First-principles data

[LAK on r²SCAN geometries] amorphous In-Ga-Zn-O (In:Ga:Zn = 2:1:1), In atom (bonded to 5 O; 3.53 Å from the defect) at an O vacancy (charge +2; the missing O was bonded to 2 In and 1 Zn; nearest metals In at 2.2 Å, Zn at 2.4 Å, In at 2.4 Å, In at 3.1 Å and Zn at 3.2 Å) (remark: such values missed their lab check, which had only other elements; a learned potential made the glass; the sign means little, as η is near 1): quadrupole coupling C_Q of ¹¹⁵In = -305 MHz
[HSE06 + transition-state theory with a kT/h prefactor] V_O defect in the interface region of a-SiO2 on a-InGaZnO4, 0.3 Å into the amorphous SiO2 from interface 1, total charge +1, reaction: H in the O vacancy → the vacancy + H on a nearby anion (remark: one path at one site in one model; not checked against measurements): log10 of the zero-point-corrected forward rate per second (at 125 °C) = -9.1, log10 of the zero-point-corrected forward rate per second (at 400 °C) = 0.1, log10 of the zero-point-corrected reverse rate per second (at 125 °C) = -1.6, log10 of the zero-point-corrected reverse rate per second (at 400 °C) = 4.6
[HSE06 + Boltzmann transport with a constant mean free path] Zr2CuGe4 [Cmcm], geometry optimized at the r²SCAN level, axis convention c < a < b (remark: not checked against measurements): transverse orbital magnetoresistance Δρ/ρ (averaged over three axes, with field times mean free path at 100 T nm) = 3.4 %, transverse orbital magnetoresistance Δρ/ρ (averaged over three axes, with field times mean free path at 1000 T nm) = 75 %, longitudinal orbital magnetoresistance Δρ/ρ (averaged over three axes, with field times mean free path at 100 T nm) = 1.7 %, longitudinal orbital magnetoresistance Δρ/ρ (averaged over three axes, with field times mean free path at 1000 T nm) = 21 %
[PBEsol] H-passivated Si(001)-2×1, band of the wag of GeH2 bonded to two Si (mixed with the twist of GeH2 bonded to two Si; 2 modes per cell) at the reacting site before the step H* + H* → H2(g) (with one atom from each of two neighbouring top atoms that aren't dimerised (GeH-H and GeH-H); each site atom also has an outer H), 2.4 nm² surface cell (remark: not checked against measurements; rough, from few k-points): infrared intensity (per cell, summed over both in-plane directions) = 1200 km/mol